We ran HSE06 ΔSCF on r²SCAN+rVV10 geometries on a surface Al atom (bonded to 6 O; 0.7 Å below the adsorbate-free surface's top heavy atom) beside the adsorbed product of the step SiMe3(NMe2) → SiMe3* + NMe2* on clean α-Al2O3(0001) slab (surface concentration Γ = 0.73 nm⁻²) (remark: its lab check passed, but had no case like this; the product may have lower forms) and found that its core-level Al 2p3/2 binding-energy shift (relative to the substrate's own line) is -0.11 eV.
We ran PBEsol ΔSCF on r²SCAN+rVV10 geometries on a surface Al atom (bonded to 6 Ru and 4 Al, and to Cl and Nb of the adsorbate; level with the adsorbate-free surface's top heavy atom) beside reacted NbCl5 (split into Cl3Nb (on Al and Ru) and 2 × Cl (on Al and Ru)) on bare RuAl(110) surface (surface concentration Γ = 1.00 nm⁻²) (remark: its lab check passed, but had no case like this; other products may be lower) and found that its core-level Al 2p3/2 binding-energy shift (relative to the substrate's own line) is 0.80 eV.
When a surface Al atom (bonded to 6 Ni and 4 Al, and to N of the adsorbate; 0.1 Å above the adsorbate-free surface's top heavy atom) beside intact adsorbed NH2 on bare NiAl(110) (coverage 1.08 per nm²) is calculated with r²SCAN ΔSCF on r²SCAN+rVV10 geometries (remark: its lab check passed, but had no case like this), the core-level Al 2p3/2 binding-energy shift (relative to the substrate's own line) is 0.25 eV, the initial-state part of the Al 2p3/2 shift (relative to the substrate's own line) is 0.24 eV and the final-state (screening) part of the Al 2p3/2 shift (relative to the substrate's own line) is 0.01 eV.
When an Al atom (bonded to 3 Cl, and to O of the surface) of intact adsorbed AlCl3 on non-crystalline SiO2 carrying 4.1 OH per nm² of surface (surface concentration Γ = 0.69 nm⁻²) is calculated with HSE06 ΔSCF on r²SCAN+rVV10 geometries (remark: not checked against measurements; one small patch, and a learned potential made the glass; the surface is metastable, as it has a lower form), the core-level Al 2p3/2 binding-energy shift (relative to Al bonded to 3 Cl in gaseous AlCl3) is -1.54 eV.
When an Al atom (bonded to Cl) of gaseous aluminium monochloride (AlCl) (isolated molecule) is calculated with r²SCAN ΔSCF on r²SCAN+rVV10 geometries (remark: its lab check passed, but lacked some of these elements), the core-level Al 2p3/2 binding-energy shift (relative to Al bonded to 3 Cl in gaseous AlCl3) is -0.73 eV, the initial-state part of the Al 2p3/2 shift (relative to Al bonded to 3 Cl in gaseous AlCl3) is -1.41 eV and the final-state (screening) part of the Al 2p3/2 shift (relative to Al bonded to 3 Cl in gaseous AlCl3) is 0.68 eV.
We ran r²SCAN ΔSCF on r²SCAN+rVV10 geometries on a surface Al atom (bonded to 3 N, and to N of the adsorbate; level with the adsorbate-free surface's top heavy atom; one of 2 alike) beside intact adsorbed SiH(NMe2)3 on bare AlN(10-10) surface (surface concentration Γ = 1.08 nm⁻²) (remark: its lab check passed, but had no case like this; at best metastable, as a reacted form is lower) and found that its core-level Al 2p3/2 binding-energy shift (relative to the substrate's own line) is 0.43 eV, its initial-state part of the Al 2p3/2 shift (relative to the substrate's own line) is 0.36 eV and its final-state (screening) part of the Al 2p3/2 shift (relative to the substrate's own line) is 0.07 eV.